Calculated properties

r2SCAN gives triclinic CdC7H2O6·3H2O in P1, no. 1 (remark: signs depend on the cell's orientation) a r12 of -0.29 pm/V, a r51 of -0.15 pm/V, a r63 of 0.14 pm/V, a r52 of 0.06 pm/V, a r42 of -0.06 pm/V and a r31 of 0.03 pm/V.
r2SCAN and r2SCAN+rVV10 gives tetragonal ordered Mg0.4Hg0.2Zn0.4Se in I-4m2, no. 119 (remark: signs depend on the cell's orientation) a r51 of 6.20 pm/V and a r13 of 3.24 pm/V.
r2SCAN and r2SCAN+rVV10 gives monoclinic CdAg2SiTe3S in Cm, no. 8 (remark: signs depend on the cell's orientation) a r53 of 2.51 pm/V, a r33 of -0.74 pm/V, a r62 of 0.56 pm/V and a r21 of 0.28 pm/V.
r2SCAN gives triclinic Y11Lu5O24 in P1, no. 1 (remark: signs depend on the cell's orientation) a r41 of 0.02 pm/V, a r63 of -0.02 pm/V, a r61 of -0.01 pm/V, a r51 of 0.01 pm/V, a r33 of 0.01 pm/V and a r52 of -0.01 pm/V.
r2SCAN and r2SCAN+rVV10 gives MgSb2F12 in C2 (remark: signs depend on the cell's orientation) a r32 of -0.03 pm/V and a r63 of 0.02 pm/V.
r2SCAN predicts that monoclinic ZnCu2SiTe2S2 in C2, no. 5 (remark: signs depend on the cell's orientation) has a r12 of -0.50 pm/V and a r61 of -0.04 pm/V.
r2SCAN gives hexagonal Ta6Sr3Si4O26 in P-62m, no. 189 (remark: signs depend on the cell's orientation) a r11 of -0.21 pm/V.
r2SCAN predicts that Zn2Si2As3P in C2 (remark: signs depend on the cell's orientation) has a r61 of -1.95 pm/V, a r12 of -1.90 pm/V, a r43 of 1.79 pm/V, a r32 of 1.75 pm/V, a r41 of 1.60 pm/V and a r63 of 1.54 pm/V.